1. KAuH (space group C2/m), 197Au Mössbauer spectrum: r2SCAN gold quadrupole splitting Δ -9.62 mm/s, Au-site Vzz -90.7 ×10²¹ V/m², electric field gradient asymmetry η at the gold nucleus 0.04
2. Mg2PtAu (space group P4/mmm, tetragonal), recoil-free γ-ray resonance absorption by gold-197: r2SCAN gold quadrupole splitting Δ 0.54 mm/s, Au-site Vzz 5.07 ×10²¹ V/m², electric field gradient asymmetry η at the gold nucleus 0.27
3. MnAu6Zn12 (space group R-3, rhombohedral), recoil-free γ-ray resonance absorption by gold-197: r2SCAN gold quadrupole splitting Δ 1.65 mm/s, Au-site Vzz 14.8 ×10²¹ V/m², electric field gradient asymmetry η at the gold nucleus 0.54
4. AgAu2Zn3 (space group Cmmm, orthorhombic), recoil-free γ-ray resonance absorption by gold-197: r2SCAN gold quadrupole splitting Δ 0.31 mm/s, Au-site Vzz 2.96 ×10²¹ V/m², electric field gradient asymmetry η at the gold nucleus 0.07
5. CaMgAu (space group P4/nmm, tetragonal), recoil-free γ-ray resonance absorption by gold-197: r2SCAN gold quadrupole splitting Δ -0.50 mm/s, Au-site Vzz -4.75 ×10²¹ V/m², electric field gradient asymmetry η at the gold nucleus 0.00
6. Mg4Pd5Au4 (space group I4/m, tetragonal), recoil-free γ-ray resonance absorption by gold-197: r2SCAN gold quadrupole splitting Δ 1.12 mm/s, Au-site Vzz 9.97 ×10²¹ V/m², electric field gradient asymmetry η at the gold nucleus 0.63
7. SnRuIrO6 (space group P42nm, tetragonal), recoil-free γ-ray resonance absorption by iridium-193: r2SCAN iridium quadrupole splitting Δ -4.38 mm/s, Ir-site Vzz -25.7 ×10²¹ V/m², electric field gradient asymmetry η at the iridium nucleus 0.81
8. Y2Ir6B (space group Fm-3m), 193Ir Mössbauer spectrum: r2SCAN iridium quadrupole splitting Δ -1.49 mm/s, Ir-site Vzz -9.67 ×10²¹ V/m², electric field gradient asymmetry η at the iridium nucleus 0.00
9. YScPtAu (space group P4mm, tetragonal), recoil-free γ-ray resonance absorption by gold-197: r2SCAN gold quadrupole splitting Δ -0.50 mm/s, Au-site Vzz -4.74 ×10²¹ V/m², electric field gradient asymmetry η at the gold nucleus 0.00
10. Ti3NiIr2GaAl2 (space group Amm2, orthorhombic), recoil-free γ-ray resonance absorption by iridium-193: r2SCAN iridium quadrupole splitting Δ 4.13 mm/s, Ir-site Vzz 26.5 ×10²¹ V/m², electric field gradient asymmetry η at the iridium nucleus 0.26
11. AuCr3O8 (space group C2/m, monoclinic), recoil-free γ-ray resonance absorption by gold-197: r2SCAN gold quadrupole splitting Δ -3.27 mm/s, Au-site Vzz -30.5 ×10²¹ V/m², electric field gradient asymmetry η at the gold nucleus 0.29
12. AuAsTe (space group Cm, monoclinic), recoil-free γ-ray resonance absorption by gold-197: r2SCAN+rVV10 gold quadrupole splitting Δ 2.61 mm/s, Au-site Vzz 23.9 ×10²¹ V/m², electric field gradient asymmetry η at the gold nucleus 0.41
13. CaYIrGe2 (space group C2/m), 193Ir Mössbauer spectrum: r2SCAN iridium quadrupole splitting Δ 3.32 mm/s, Ir-site Vzz 20.7 ×10²¹ V/m², electric field gradient asymmetry η at the iridium nucleus 0.49
14. NaHgAuS2 (space group Pccm, orthorhombic), recoil-free γ-ray resonance absorption by gold-197: r2SCAN+rVV10 gold quadrupole splitting Δ -6.50 mm/s, Au-site Vzz -61.3 ×10²¹ V/m², electric field gradient asymmetry η at the gold nucleus 0.06
15. Na2IrO3 (space group C2/m), 193Ir Mössbauer spectrum: r2SCAN iridium quadrupole splitting Δ -1.61 mm/s, Ir-site Vzz -10.5 ×10²¹ V/m², electric field gradient asymmetry η at the iridium nucleus 0.09
16. Sr2CuAu2 (space group Immm, orthorhombic), recoil-free γ-ray resonance absorption by gold-197: r2SCAN gold quadrupole splitting Δ 2.78 mm/s, Au-site Vzz 26.1 ×10²¹ V/m², electric field gradient asymmetry η at the gold nucleus 0.15
17. Cu4Au4Ge (space group I4/mmm), 197Au Mössbauer spectrum: r2SCAN gold quadrupole splitting Δ 0.60 mm/s, Au-site Vzz 5.66 ×10²¹ V/m², electric field gradient asymmetry η at the gold nucleus 0.06
18. CaLaAu4Zn2 (space group P4/mmm, tetragonal), recoil-free γ-ray resonance absorption by gold-197: r2SCAN gold quadrupole splitting Δ 0.25 mm/s, Au-site Vzz 2.33 ×10²¹ V/m², electric field gradient asymmetry η at the gold nucleus 0.32
19. DyAuAl (space group Pnma, orthorhombic), recoil-free γ-ray resonance absorption by gold-197: r2SCAN gold quadrupole splitting Δ 1.25 mm/s, Au-site Vzz 10.7 ×10²¹ V/m², electric field gradient asymmetry η at the gold nucleus 0.82
20. Sc2IrAu (space group P4/mmm), 197Au Mössbauer spectrum: r2SCAN gold quadrupole splitting Δ 0.14 mm/s, Au-site Vzz 1.36 ×10²¹ V/m², electric field gradient asymmetry η at the gold nucleus 0.05
21. Y4NiIr2 (space group R-3m, rhombohedral), recoil-free γ-ray resonance absorption by iridium-193: r2SCAN iridium quadrupole splitting Δ -0.26 mm/s, Ir-site Vzz -1.71 ×10²¹ V/m², electric field gradient asymmetry η at the iridium nucleus 0.00
22. CoNiIr (space group C2/m, monoclinic), recoil-free γ-ray resonance absorption by iridium-193: r2SCAN iridium quadrupole splitting Δ -1.16 mm/s, Ir-site Vzz -7.18 ×10²¹ V/m², electric field gradient asymmetry η at the iridium nucleus 0.51
23. SrIrZnSn (space group R3m, rhombohedral), recoil-free γ-ray resonance absorption by iridium-193: r2SCAN iridium quadrupole splitting Δ 4.09 mm/s, Ir-site Vzz 26.5 ×10²¹ V/m², electric field gradient asymmetry η at the iridium nucleus 0.00
24. Mg3IrPd2Ga3 (space group P-62m, hexagonal), recoil-free γ-ray resonance absorption by iridium-193: r2SCAN iridium quadrupole splitting Δ 2.65 mm/s, Ir-site Vzz 17.2 ×10²¹ V/m², electric field gradient asymmetry η at the iridium nucleus 0.00
25. CrRh5Ir2 (space group I4/mmm, tetragonal), recoil-free γ-ray resonance absorption by iridium-193: r2SCAN iridium quadrupole splitting Δ 0.24 mm/s, Ir-site Vzz 1.59 ×10²¹ V/m², electric field gradient asymmetry η at the iridium nucleus 0.00
26. K5AuSb2 (space group R-3m, rhombohedral), recoil-free γ-ray resonance absorption by gold-197: r2SCAN+rVV10 gold quadrupole splitting Δ -5.44 mm/s, Au-site Vzz -51.3 ×10²¹ V/m², electric field gradient asymmetry η at the gold nucleus 0.00
27. VIrP (space group Pnma, orthorhombic), recoil-free γ-ray resonance absorption by iridium-193: r2SCAN iridium quadrupole splitting Δ -0.90 mm/s, Ir-site Vzz -5.69 ×10²¹ V/m², electric field gradient asymmetry η at the iridium nucleus 0.41
28. La2CuIrO6 (space group C2/m), 193Ir Mössbauer spectrum: r2SCAN iridium quadrupole splitting Δ -4.11 mm/s, Ir-site Vzz -26.5 ×10²¹ V/m², electric field gradient asymmetry η at the iridium nucleus 0.15
29. VWRhIr (space group I-4m2, tetragonal), recoil-free γ-ray resonance absorption by iridium-193: r2SCAN iridium quadrupole splitting Δ 0.18 mm/s, Ir-site Vzz 1.16 ×10²¹ V/m², electric field gradient asymmetry η at the iridium nucleus 0.00
30. NiRh3Ir3 (space group P63/m), 193Ir Mössbauer spectrum: r2SCAN iridium quadrupole splitting Δ -0.12 mm/s, Ir-site Vzz -0.75 ×10²¹ V/m², electric field gradient asymmetry η at the iridium nucleus 0.47
31. MgIr2Ga2 (space group P4/mbm, tetragonal), recoil-free γ-ray resonance absorption by iridium-193: r2SCAN iridium quadrupole splitting Δ 2.65 mm/s, Ir-site Vzz 15.4 ×10²¹ V/m², electric field gradient asymmetry η at the iridium nucleus 0.86
32. BaAu3As3 (space group Pm-3n, cubic), recoil-free γ-ray resonance absorption by gold-197: r2SCAN+rVV10 gold quadrupole splitting Δ 0.73 mm/s, Au-site Vzz 6.87 ×10²¹ V/m², electric field gradient asymmetry η at the gold nucleus 0.00